DFT results

HSE06 on r2SCAN+rVV10 geometries run on free-standing (110) slab of polar orthorhombic (Pca21) Hf0.5Zr0.5O2 with 4 cation layers, polar axis c, Hf and Zr in alternate planes, bare (remark: not checked against measurements) finished: E_surf (mean of both faces) = 1.51 J/m², ΔE vs. bulk monoclinic (P21/c) = 934.8 meV per cation, ΔE_bulk of the parent phase relative to the m-phase (P21/c) = 67.1 meV per cation, size of the vacuum-level shift from one face to the other = 0.01 eV
LDA on r2SCAN+rVV10 geometries run on free-standing brookite TiO2(100) slab with 6 cation layers, indexed on a 9.2 × 5.4 × 5.1 Å cell, with 3 HF taken up on each face per 28 Å² cell (remark: not checked against measurements) finished: E_surf (mean of both faces, relative to the crystal and free HF at 0 K) = -1.40 J/m², adsorption energy per HF relative to the bare film (negative if favorable) = -1.511 eV